Crystal; Symmetry; System; experiment; Functional; Remark; Result
CoFeScSi2; I-4m2, tetragonal; Os_Fe, 1 in every 5 substituted; -; DFT (PBEsol); -; substitutional energy 0.33 eV
Ca6S5; C2/m, monoclinic; Sb_S (site 3 of 3), 1 in every 15 substituted; -; vdW-DF-cx; doubtful: it includes the strain energy of another functional's geometry; substitutional energy 3.17 eV
As4In7PSb2; R3m, rhombohedral; V_In^{×} (site 7 of 7), supercell size: 42 atoms, reference: pure elements; -; r2SCAN+D3(BJ); doubtful: it includes the strain energy of another functional's geometry; energy of formation 4.36 eV
YMnSiN; -; (100) film, about 7 Å thick (on the ordered crystal's own axes), with Ni for the outermost Mn; -; HISS; -; calculated E_g 0.00 eV
Al4Au3Ca2Si2; Cmmm, orthorhombic; (110) slab, t_film = 8.1 Å; -; DFT (PBEsol); -; density of states within about 0.2 eV of the Fermi energy 0.425 states/eV per atom
InN4PZn2; Pmn2_1, orthorhombic; Hg_In, 1 in every 4 substituted; -; MACE-MPA-0 (machine-learned potential); -; substitutional energy 2.53 eV
monoclinic cerium niobate; -; (010) slab, t_film = 5.6 Å; -; SevenNet-l3i5 (machine-learned potential); -; surface energy σ 0.91 J/m^2
L12 Cu3Pd; -; -; -; MS-B86bl; -; density of states within about 0.4 eV of the Fermi energy 0.420 states/eV per atom
Cu2NiRu; R3m, rhombohedral; (11-20) slab, t_film = 7.7 Å; -; DFT (r2SCAN); doubtful: the cells may be in different spin or electronic states, so their differences needn't come from the stated change; work function φ 4.42 eV
Ba3O9Ti2Zr; P-3m1, trigonal; F_i^{×}, 30-atom supercell; -; DFT (r2SCAN); -; "total spin magnetic moment of the cell 0.994 μ_B; maximum spin magnetic moment on a single atom 0.214 μ_B"
Sr2MgSb2; Cmc21; -; -; DFT-LDA; doubtful: it includes the strain energy of another functional's geometry; ΔE_f -0.96 eV/atom
Fr2Se3; Cmc2_1, orthorhombic; -; -; PET-MAD-S 1.6 (machine-learned potential); -; incompressibility 9 GPa
MoNNa5O4; Cmcm, orthorhombic; S_N, 1 in every 4 substituted; -; DFT (PBEsol); -; substitutional energy -0.02 eV
chromium aluminum carbide; R-3m, rhombohedral; (11-20) slab, t_film = 7.0 Å; -; hybrid DFT (HSE06); -; magnetic moment 1.32 μB/atom
HfPt3Se8; -; sheet; -; hybrid DFT (HSE06); -; ionization potential (IP) 5.69 eV
2H-YCuO2; P63/mmc; Ir substituting for Cu, 25% Ir; undoped YCuO2 (phase not stated): optical gap = 3.5 eV; hybrid DFT (HSE06); doubtful: the moment doesn't fit the electron count, so bands are partly filled on this k-mesh; "calculated largest energy gap near the Fermi level 0.903 eV; calculated HOMO-LUMO gap 0.000 eV; total spin magnetic moment of the cell 1.52 μ_B; maximum spin magnetic moment on a single atom 1.314 μ_B"
AgCo3Ir2; P3m1, trigonal; -; -; DFT (PBEsol); without LO-TO splitting; top zone-centre optical mode 296 cm⁻¹
Ca2Ga4SnZn3; C222, orthorhombic; Ni_Zn (8-fold site), 1 in every 9 substituted; -; r2SCAN+SOC; -; density of states within about 0.4 eV of the Fermi energy 0.264 states/eV per atom
gamma-titanium aluminide; P4/mmm, tetragonal; Ag_Al, 1 in every 16 substituted; -; hybrid DFT (HSE06); -; substitutional energy 1.20 eV
CS3Y4; I4/mmm, tetragonal; I_S (site 1 of 2), 1 in every 12 substituted; -; hybrid DFT (HSE06); doubtful: it includes the strain energy of another functional's geometry; substitutional energy 3.73 eV
CrB-type scandium monosilicide; -; (100) slab, t_film = 7.9 Å; bulk ScSi (Cmcm): band gap = 0 eV (metallic, no gap); hybrid DFT (HSE06); -; calculated E_g 0.00 eV
C7Nb2Ta5; R-3m, rhombohedral; vanadium incorporated on the tantalum sublattice (site 2 of 3), 6.67% V doping; -; DFT (r2SCAN); -; density of states within about 0.4 eV of the Fermi energy 0.334 states/eV per atom
Hf2MoS8Sn; C2/m, monoclinic; V_S^{×} (next to 2 Hf and 1 Mo), supercell size: 24 atoms, reference: pure elements; -; PET-MAD-S 1.6 (machine-learned potential); -; energy of formation 2.15 eV
AgNiS4; P2/c, monoclinic; Ni_Ag^{×}, 24-atom supercell; -; PBEsol+DMFT; -; "max. long-lived d moment (PM state) 0.557 μ_B; largest unscreened (instantaneous) d-shell local moment 1.145 μ_B"